Calculated properties

With PBEsol, we obtain for Co substituting for Pt (next to 11 Cu and 1 Pt) in Pt3Cu8 (space group C2/m) (1 in 9) a DOS near EF (about ±0.4 eV) of 0.478 states/eV per atom, a spin polarization ratio near the Fermi energy of -23.02 %, a total spin moment per cell of 1.515 μ_B and a largest local magnetic moment (spin contribution) of 1.551 μ_B.
Calculations on Ba3Mg6Pt3AgAu2 (space group Fmm2) with HSEsol yield a DOS near EF (about ±0.4 eV) of 0.362 states/eV per atom.
With PBEsol, we obtain for a neutral Ag-on-V antisite in Ag2V3S6Se (space group P31m) (36-atom cell) a DOS near EF (about ±0.4 eV) of 0.309 states/eV per atom.
With PBEsol, we obtain for the neutral point defect Vac_{Pd} in Pd6BiO8 (space group Fm-3m, No. 225) (30-atom supercell) a DOS near EF (about ±0.4 eV) of 0.252 states/eV per atom.